{"formula": "Si(110), with one H on each top Si atom, then modified (added H: 6.4 per nm²)", "case": "recoil ejection of SiH3 from the surface, kick along the outward normal to the group SiH3 as a whole, which has 1 Si-Si bond to the surface and whose Si lies 1.36 Å below the highest atom, 1.25 nm² cell at 0 K, one trajectory after a recoil of 5.11 eV", "xc": "r2SCAN molecular dynamics", "kinetic energy of SiH3 along the surface normal at t = 9.19 fs [eV]": 4.60, "kinetic energy of SiH3 along the surface normal at t = 19.71 fs [eV]": 3.58, "kinetic energy of SiH3 along the surface normal at t = 31.65 fs [eV]": 2.57, "kinetic energy of SiH3 along the surface normal at t = 44.49 fs [eV]": 1.76, "kinetic energy of SiH3 along the surface normal at t = 62.03 fs [eV]": 1.09, "kinetic energy of SiH3 along the surface normal at t = 84.03 fs [eV]": 0.70}